Simulation summary

According to r²SCAN+rVV10, the orthorhombic ruthenium diphosphide (010)/benitoite-type BaTiSi$_3$O$_9$ (11$\bar{2}$0) interface has a shortest distance across of 1.59 Å.
At the r²SCAN with HSE06 band edges level, the gallium arsenide (001)–La$_5$Si$_3$ interface (remark: this method failed its lab check) shows an electron barrier of 0.25 eV and a hole barrier of 0.98 eV.
At the r²SCAN+rVV10 with HSE06 band edges level, rhombohedral CaPdF$_6$ (01$\bar{1}$2)/tetragonal yttrium phosphate (110) shows a valence offset (film less substrate) of -1.70 eV and a conduction offset (film less substrate) of -5.14 eV.
At the r²SCAN+rVV10 with HSE06 band edges level, hexagonal cadmium selenide (10$\bar{1}$0)/trigonal BaMg$_2$Sb$_2$ (0001) shows a valence offset (film less substrate) of -0.73 eV and a conduction offset (film less substrate) of -0.44 eV.
At the r2SCAN level, the InAlP$_2$ (110)–strontium interface shows an interface energy of -2.15 J/m².
At the r²SCAN+rVV10 with HSE06 band edges level, R-3m LaSb5O12(10-14) on F-43m NbFeSb(110) shows a valence offset (film less substrate) of -2.60 eV and a conduction offset (film less substrate) of 0.85 eV.
At the r2SCAN level, Er on SiGe(110) shows an interface energy of -1.86 J/m².
At the r²SCAN+rVV10 with dielectric-dependent hybrid r²SCAN band edges level, I-42d ZnGeP2(110) on F-43m AlP(110) (remark: not checked against measurements) shows a valence offset (film less substrate) of 0.83 eV and a conduction offset (film less substrate) of 0.16 eV.
According to r2SCAN, interfacial indium impurity on silicon lattice sites, CoSi(001) on Si(001) (1.35·10¹⁴ at./cm²) (remark: an idealized interface; this method failed its lab check) has a shift of the electron barrier (doped less clean) of 0.19 eV.
At the r²SCAN+rVV10 with HSE06 band edges level, monolayer α-In2Se3 (tetrahedral In down) on VS2 (remark: this method failed a lab check: a barrier's change between two contacts, against spectra) shows an electron barrier of 1.292 eV and a hole barrier of 0.246 eV.
At the r²SCAN+rVV10 level, P63/mmc Ti2GaN(10-11) on I-42m Cu2CdSiTe4(001) shows a shortest distance across of 2.51 Å and an interface dipole of -0.31 eV.
At the r²SCAN+rVV10 level, the tetragonal Pt$_3$Ge (112)/β′-TaRu (101) interface shows a work of separation of 4.58 J/m², a shortest distance across of 2.59 Å and a contact potential of 0.49 eV.
At the r²SCAN with HSE06 band edges level, the gallium nitride (10$\bar{1}$0)–tantalum monoboride interface (remark: this method failed its lab check) shows an electron barrier of 0.97 eV and a hole barrier of 2.18 eV.
According to r²SCAN with HSE06 band edges, the gallium nitride (000$\bar{1}$)–VCoSi interface (remark: this method failed its lab check) has an electron barrier of 0.83 eV and a hole barrier of 2.32 eV.
According to r²SCAN with HSE06 band edges, the CdZnTe$_2$ (001)–thallium interface (remark: this method failed a lab check: a barrier's change between two contacts on one III–V crystal; this method failed a lab check: a barrier's change between two nitrides or other such compounds on Si or Ge) has an electron barrier of 0.78 eV and a hole barrier of 0.70 eV.
At the r²SCAN+rVV10 with HSE06 band edges level, P42/mnm SnO2(110) on Fmmm Rb2P3(001) shows a valence offset (film less substrate) of -3.21 eV and a conduction offset (film less substrate) of -1.72 eV.
According to r²SCAN+rVV10 with HSE06 band edges, cubic calcium (100) on a tetragonal tin monoxide (001) substrate (remark: this method failed a lab check: a barrier's change between two metals on one substrate) has an electron barrier of -0.02 eV and a hole barrier of 0.27 eV.
At the r²SCAN+rVV10 level, the orthorhombic strontium hafnate (001)/fcc nickel (110) interface (remark: this method missed its lab check) shows a static permittivity of the film along the normal of 26.3.
At the r²SCAN+rVV10 level, the monoclinic bismuth diselenide (10$\bar{1}$)/trigonal tellurium (10$\bar{1}$0) interface shows a work of separation of 0.27 J/m², a shortest distance across of 3.06 Å and an interface dipole of 0.45 eV.
At the HSE06 + SOC level, an In$_{0.25}$Ga$_{0.75}$Sb/InAs$_{0.8125}$Sb$_{0.1875}$ heterostructure (substrate: InAs(001)) shows an electron barrier from the first layer into the second of -0.760 eV, a hole barrier from the first layer into the second of 0.461 eV, a theoretical first layer's gap of 0.411 eV and a theoretical second layer's gap of 0.112 eV.
According to r²SCAN+rVV10, the α-Bi$_2$Ti$_4$O$_{11}$ (100)/rhombohedral SnSb$_2$Te$_4$ (0001) interface has a work of separation of 0.17 J/m², a shortest distance across of 3.09 Å and an interface dipole of 0.08 eV.
At the r²SCAN+rVV10 level, Cu$_3$Au (111) in contact with zirconium disilicide (001) (C49 type) (remark: this method failed its lab check) shows a work of separation of 2.74 J/m², a work of adhesion (at most twice the metal's surface energy) of 2.74 J/m² and a contact angle of 47 degrees.
At the r²SCAN+rVV10 level, the AlB2-type yttrium disilicide (11$\bar{2}$0)/pyrochlore lanthanum zirconate (110) interface (remark: this method failed a lab check: work of separation) shows a work of separation of 0.88 J/m².
At the r²SCAN+rVV10 level, the cubic calcium sulfide (100)/δ-UO$_3$ (100) interface shows a work of separation of 0.82 J/m², a shortest distance across of 2.39 Å and an interface dipole of -1.32 eV.
At the r²SCAN+rVV10 level, the rhombohedral barium titanate (11$\bar{2}$0)/orthorhombic silver copper sulfide (010) interface shows a work of separation of 0.90 J/m², a shortest distance across of 2.23 Å and an interface dipole of -0.98 eV.
According to r²SCAN+rVV10, the cubic niobium nitride (100)/cubic hafnium nitride (100) interface has a work of separation of 3.94 J/m², a shortest distance across of 2.14 Å and a contact potential of 1.01 eV.
At the r²SCAN+rVV10 level, the trigonal platinum disulfide (0001)/tetragonal lanthanum oxybromide (001) interface shows a work of separation of 0.24 J/m², a shortest distance across of 3.60 Å and an interface dipole of 0.12 eV.
At the r2SCAN level, Pt$_3$Si deposited on hafnium oxide (remark: a learned potential made the glass) shows a work function of the parted electrode of 5.166 eV and a unrelaxed work of separation of 1.390 J/m².
According to r²SCAN with hybrid band edges, Ti$_{0.7}$Si$_{0.3}$O$_{1.22}$N$_{0.52}$ on a gallium nitride substrate (remark: a learned potential made the glass) has a hole barrier of 0.165 eV.
At the r²SCAN+rVV10 level, the hexagonal carbon (0001)/orthorhombic iron diphosphide (010) interface (remark: this method failed a lab check: work of separation) shows a work of separation of 0.35 J/m².
According to r2SCAN, Zr substituting for Co at the type-B CoSi$_2$(111)/Si(111) interface (1.95·10¹⁴ at./cm²) (remark: another sort of site lies lower; the contact is strongly strained; a lone dopant may differ; an idealized interface; this method failed its lab check) has an energy relative to the main interface site (as an interstitial, in the interior of Si) of 0.79 eV, an energy relative to the main interface site (in place of Si, in the interior of Si) of 0.64 eV, an energy relative to the main interface site (in place of Si, in the first atomic layer of CoSi2) of -2.38 eV, an energy relative to the main interface site (in place of Co, in the second atomic layer of CoSi2) of 0.00 eV, an energy relative to the main interface site (in place of Co, in the interior of CoSi2) of -0.56 eV and an energy relative to the main interface site (as an interstitial, in the interior of CoSi2) of -1.33 eV.
At the HSE06 + SOC level, an In$_{0.5625}$Ga$_{0.4375}$As$_{0.75}$Sb$_{0.25}$/AlAs$_{0.0625}$Sb$_{0.9375}$ heterostructure (substrate: InAs(001)) shows an electron barrier from the first layer into the second of 1.160 eV, a hole barrier from the first layer into the second of 0.110 eV, a theoretical first layer's gap of 0.194 eV and a theoretical second layer's gap of 1.465 eV.